Computed values

| Crystal | System | Functional | Remark | Result |
|---|---|---|---|---|
| NH/Ni(111) | - | rev-vdW-DF2 | - | net Bader charge on the adsorbate -0.61 e; work function change on adsorption (one adsorbate per 0.85 nm²) -0.34 eV; highest harmonic wavenumber of the adsorbate 3368 cm-1 |
| hexagonal GaN | P-vacancy pair (P_N–V_N), lowest-energy configuration for each charge state | DFT-HSE06 | its two charges lie on unlike sites or axes; not checked against measurements | transition level above valence band (+1/0) 2.77 eV; pressure coefficient of the transition level's height above the valence band (+1/0) -9 meV/GPa; pressure coefficient of the transition level's depth below the conduction band (+1/0) 47 meV/GPa |
| direct dissociation of SiC* to adsorbed C and adsorbed Si over Rh(211) | - | rev-vdW-DF2 | not checked against measurements | reaction energy (each species adsorbed separately) -1.00 eV |
| unsupported 8-cation-layer (011) slab cleaved from ferroelectric o-Hf0.5Zr0.5O2 (Pca21) | polar axis along c, alternating Hf and Zr planes, 2 H2O adsorbed per 37 Å² surface cell on each side | one-shot HSE06 on r2SCAN+rVV10 orbitals and geometries | not checked against measurements; it may have no barrier to the lower form; sensitive to the arrangement of H; only metastable; the k-mesh can miss a band edge | electron affinity (from the bulk band edge, polarization's positive face) -0.24 eV; electron affinity (from the bulk band edge, polarization's negative face) 1.90 eV |
| hydroxylated (-111) face of monoclinic-phase HfO2 bearing 2.3 terminal and 2.3 bridging OH groups per square nanometer | surface Hf atom (bonded to 6 O, and to N of the adsorbate; 1.5 Å below the adsorbate-free surface's top heavy atom) beside the adsorbed product of the step O-Hf(NEt2)3* + H2O → O-Hf(NEt2)2(OH)* + HNEt2 (earlier: Hf(NEt2)4 binds at O-H and loses NEt2 as HNEt2), coverage = 0.76/nm2 | r2SCAN on r2SCAN+rVV10 geometries | the product may have lower forms | Bader charge of Hf (ground state) 2.65 e; Bader charge of Hf (with the core hole, counting its charge) 2.76 e |
| bare Pt(111) slab | reaction MoOF4 → MoF4* + O*, slab cell with a surface area of 1.07 nm² | r2SCAN+rVV10 | this method missed its lab check on barriers; its electronic state is in doubt | activation barrier (from the adsorbed state) 1.13 eV; transition-state energy (relative to the separated reactants) 0.47 eV |
| amorphous Al2O3 with 7.2 OH per nm² | C atom (in a molecule with no bond to the surface; bonded to H and 2 C; one of 2 alike) of intact adsorbed pyrrole, coverage 0.90 per nm² | PBEsol ΔSCF on r2SCAN+rVV10 geometries | one small patch, and a learned potential made the glass; the surface is metastable, as it has a lower form; a bond of the surface opens | core-level C 1s binding energy (from the vacuum level of the adsorbate-free surface, calibrated to one measured line) 289.16 eV |
| Ge–Ge oxidation in Ge(GeH3)2(OH)–GeH3 (Ge cluster model) by HO2⁻(aq) | one-step oxidation, [etchant] = 1 M, 3 extra explicit H2O | LC-ωPBE-D3(BJ)/SMD//B3LYP-D4 | this method missed its lab check; ωB97M-V's barriers for Ge and SiGe are far above those from measured etch rates | Gibbs energy barrier at 25 °C (largest rise from the reactants or any minimum reached first) 106.0 kJ/mol; log10 of the Eyring rate per bond in s⁻¹ (25 °C, 1 mol/L of etchant) -5.8 |
| amorphous In-Ga-Zn oxide (In:Ga:Zn = 4:2:3) | O atom (bonded to 2 In, 1 Ga and 1 Zn; 3.72 Å from the defect) at an O vacancy holding two H (charge 0; as two H on metals; the missing O was bonded to 4 In; nearest metals In at 2.1 Å, In at 2.2 Å, In at 2.6 Å, In at 2.6 Å and In at 3.3 Å) | HSE06 on r2SCAN geometries | such values missed their lab check; a learned potential made the glass | quadrupole coupling C_Q of ¹⁷O 3.42 MHz |
| an adlayer of NH on N/Ti-terminated TiN(100) | 1.07 nm² cell | RPBE//rev-vdW-DF2 | not checked against measurements; the surface itself rearranges; may be far too high, as forms that rebuild the surface were set aside | mean formation energy per adsorbate (7.5 per nm², against NH3(g) and H2(g)) 1.26 eV |
| AlN (wurtzite), Gd content 33.3% of cation sites | (0001) film, in-plane biaxial strain -1%, a single quasi-random Al32Gd16N48 configuration | DFT-PBEsol | not checked against measurements | static permittivity perpendicular to c (at fixed strain) 11.34; static permittivity along c (at fixed strain) 13.87 |
| dried amorphous SiO2 with 1.4 × 10¹⁴ free OH/cm² and strained, exposed surface Si | reaction PH2(tBu) → C4H10P* + H* (by P-H scission, with the H going to the surface's O, opening one of the surface's Si-O bonds; PH2(tBu) = (tert-butyl)phosphine), slab cell with a surface area of 1.45 nm² | r2SCAN+rVV10 | one patch of a glass that a learned potential made; the slab has a lower form | H-O distance at the transition state (a bond that the reaction forms) 1.60 Å; P-Si distance at the transition state (a bond that the reaction forms) 2.25 Å; P-H distance at the transition state (a bond that the reaction breaks) 1.46 Å; O-Si distance at the transition state (a bond that the reaction breaks) 2.84 Å; lower bound on the transition state's imaginary frequency 693 cm-1; zero-point correction to the transition-state energy (relative to the separated reactants) 0.00 eV |